{"compound": "dissociation of CrF2 into CrF and F in the gas phase", "method": "PBE0-D3(BJ)//ωB97X-D3(BJ)", "remark": "not checked against measurements", "D_0 [eV]": 4.97}
{"compound": "the gas-phase dissociation Zn(Me-amd)2 → Zn(Me-amd) + Me-amd", "system": "Me-amd: N,N'-dimethylacetamidinato", "method": "PBE0-D3(BJ)//ωB97X-D3(BJ)", "remark": "not checked against measurements", "D_0 [eV]": 3.57}
{"compound": "gas-phase dissociation i-Si4H10 → SiH(SiH3)2 + SiH3", "method": "r2SCAN-D4//ωB97X-D3(BJ)", "remark": "not checked against measurements", "D_0 [eV]": 2.92}
{"compound": "the gas-phase dissociation SeBr4 → SeBr3 + Br", "method": "CCSD(T)//ωB97X-D3(BJ)", "remark": "not checked against measurements", "D_0 [eV]": 1.20}
{"compound": "gas-phase dissociation SiEt(NMe2)2 → SiEt(NMe2) + NMe2", "method": "B2GP-PLYP-D3(BJ)//ωB97X-D3(BJ)", "remark": "not checked against measurements", "D_0 [eV]": 2.28}
{"compound": "gas-phase dissociation MoO2Cl2(NHMe2) → MoO2Cl2 + HNMe2", "method": "PBE0-D3(BJ)//ωB97X-D3(BJ)", "remark": "not checked against measurements", "D_0 [eV]": 0.92}
{"compound": "gas-phase dissociation InMe2(SiH3) → InMe(SiH3) + CH3", "method": "ωB97M-V//ωB97X-D3(BJ)", "remark": "not checked against measurements", "D_0 [eV]": 2.70}
{"compound": "the gas-phase dissociation Hf(OMe)2 → Hf(OMe) + OCH3", "method": "PBE0-D3(BJ)//ωB97X-D3(BJ)", "remark": "not checked against measurements", "D_0 [eV]": 4.96}
{"compound": "gas-phase dissociation GaMe3(C2H4) → GaMe3 + C2H4", "method": "B2GP-PLYP-D3(BJ)//ωB97X-D3(BJ)", "remark": "not checked against measurements", "D_0 [eV]": 0.23}
{"compound": "gas-phase dissociation WOCl4(OMe2) → WOCl3(OMe2) + Cl", "method": "B2GP-PLYP-D3(BJ)//ωB97X-D3(BJ)", "remark": "not checked against measurements", "D_0 [eV]": 2.74}
{"compound": "loss of NH2 from LaH2(NH2) to give LaH2 in the gas phase", "method": "CCSD(T)//ωB97X-D3(BJ)", "remark": "not checked against measurements", "D_0 [eV]": 4.18}
{"compound": "gas-phase dissociation AuMe(CO) → Au(CO) + CH3", "method": "r2SCAN-D4//ωB97X-D3(BJ)", "remark": "not checked against measurements", "D_0 [eV]": 3.30}